First-principles data

TiIrCoAl in F-43m / optPBE-vdW / C12: 158.1 GPa / C44: 115.3 GPa / largest on-site spin moment: 0.958 Bohr magnetons / ν_VRH: 0.306 / isotropic aggregate VP: 5.643 km/s / shear sound speed (polycrystalline): 2.985 km/s
Sb2AsS2 in C2/m / HSE06+D3 / calculated bandgap: 0.61 eV
Ni2Co3Ge in P-3m1, No. 164 / DFT (PBEsol) / enthalpy of formation: -0.04 eV atom⁻¹
WNbV2C3 in R3m, No. 160 / r²SCAN+SOC / density of states within about 0.2 eV of the Fermi energy: 0.498 states/eV per atom
YAg2Al2 in I4/mmm, No. 139 / v2-sregTM / density of states within about 0.2 eV of the Fermi energy: 0.501 states/eV per atom
Ru2Ni3Al3Si2 in Amm2, +3% biaxial strain in the (001) plane / DFT (r2SCAN) / longest Al bond length in the first coordination shell: 3.010 Å / out-of-plane strain ε⊥ for the (001) orientation: -2.251 %
cubic perovskite barium titanate / DFT (r2SCAN) / a: 3.998 Å / mass density: 6.061 g cm⁻³ / mean nearest-neighbour (NN) spacing: 2.164 Å / minimum distance from O to its nearest neighbors: 1.999 Å / longest O bond length in the first coordination shell: 1.999 Å [observed: a = 3.996 Å (cubic perovskite), density 6 g/cm³ (cubic perovskite, approximate)]
Cd3Pb4S3Se4 in R3m / MACE-MPA-0 (machine-learned potential) / cell volume per atom: 25.8 Å³ per atom
Be2Si2P3Bi in C2, No. 5 / DFT (r2SCAN) / hole effective mass mh* harmonically averaged over directions: 0.328 m₀ / VRH shear modulus G: 62.92 GPa / Young's modulus (Voigt–Reuss–Hill average): 151.1 GPa / ν_VRH: 0.201 / isotropic aggregate VP: 6.366 km/s
NbW3S7Te in P3m1, No. 156 / GFN1-xTB (tight binding) / cell volume per atom: 17.1 Å³ per atom
SrSnSe3 in Pm-3m, No. 221 / LAK / density of states within about 0.2 eV of the Fermi energy: 0.489 states/eV per atom
In7GaP2As6 in Pmm2, No. 25 / PET-OMat-S (machine-learned potential) / bulk modulus B0: 52 GPa
NbTaCo3Ir in R3m / RPA@PBEsol (remark: doubtful: it includes the strain energy of another functional's geometry) / enthalpy of formation: -0.23 eV atom⁻¹
Mg3Ag4Al in I4/mmm, No. 139 / PET-MAD-S 1.6 (machine-learned potential) / C44: 59.76 GPa / ν_VRH: 0.305 / isotropic aggregate VP: 4.335 km/s / shear sound speed (polycrystalline): 2.295 km/s / Debye temperature ΘD from the average sound velocity: 294.7 K
C14H12Br4 in P-1, No. 2 / r²SCAN+D3(BJ) (remark: doubtful) / hole effective mass mh* harmonically averaged over directions: 1.877 m₀
TiNbNi2Zn2 in P-3m1, No. 164, +0.75% equibiaxial strain in (0001) / DFT (r2SCAN) / a: 4.286 Å / unit-cell parameter c: 5.109 Å / mass density: 7.947 g cm⁻³ / mean nearest-neighbour (NN) spacing: 2.502 Å / minimum distance from Zn to its nearest neighbors: 2.475 Å / longest Zn bond length in the first coordination shell: 2.805 Å
barium titanium sulfide in Pm-3m, No. 221 / MACE-MPA-0 (machine-learned potential) / isotropic aggregate VP: 5.147 km/s / shear sound speed (polycrystalline): 2.830 km/s / Debye temperature ΘD from the average sound velocity: 333.1 K
C4H5N2O3P in P21/c, No. 14, P = 4 GPa / DFT (LDA) (remark: doubtful) / hole effective mass mh* harmonically averaged over directions: 2.643 m₀
In3Ag2Co2Sb3 in P3m1, No. 156, P = 2 GPa / HSE12s / density of states within about 0.2 eV of the Fermi energy: 0.348 states/eV per atom
Cu2Au3Ge in Cmmm, No. 65 / DFT (PBEsol) / cell volume per atom: 15.2 Å³ per atom
HfIrCuIn in F-43m, No. 216 / PET-OMat-S (machine-learned potential) / VRH shear modulus G: 33.65 GPa / Young's modulus (Voigt–Reuss–Hill average): 94.23 GPa / C11: 170.8 GPa / C12: 151.1 GPa / C44: 71.45 GPa / ν_VRH: 0.400
K2NaGeOF5 in I4mm, No. 107 / DFT (PBEsol) / CBM effective mass: 0.57 m₀
VSnO4 in Pmn21 / DFT (PBEsol) / Debye temperature ΘD from the average sound velocity: 413.8 K
LaAuZnAs2 in P3m1, No. 156 / DFT (r2SCAN) / a: 4.344 Å / unit-cell parameter c: 6.979 Å / mass density: 8.022 g cm⁻³ / mean nearest-neighbour (NN) spacing: 2.668 Å
Zn2NiO3 in P-3m1, No. 164 / TASK / CBM effective mass: 0.28 m₀
WTiSn2Te8 in C2/m, No. 12 / r²SCAN-L / density of states within about 0.4 eV of the Fermi energy: 0.629 states/eV per atom
MgSnZn2O4 in P2/m / MS-B86bl (remark: doubtful: it includes the strain energy of another functional's geometry) / enthalpy of formation: -1.25 eV atom⁻¹
Mn2CuGa in P4/mmm, No. 123 / DFT (r2SCAN) (remark: doubtful) / cell volume per atom: 14.0 Å³ per atom
PtNi7 in P-6m2, No. 187, +2.4% equibiaxial strain in (0001) / DFT (r2SCAN) / cell volume per atom: 11.6 Å³ per atom
ScIrRu2 in P4/mmm, No. 123 / DFT (LDA) / density of states within about 0.2 eV of the Fermi energy: 1.128 states/eV per atom / average electron speed at the Fermi level: 4.117 10⁵ m/s
SrReTeO6 in P312, No. 149 / PBEsol+SOC / net magnetization: 0.10 μB per atom
1T-zirconium ditelluride in P-3m1, No. 164, -2% [11-20] uniaxial strain / rev-vdW-DF2 / cell volume per atom: 29.5 Å³ per atom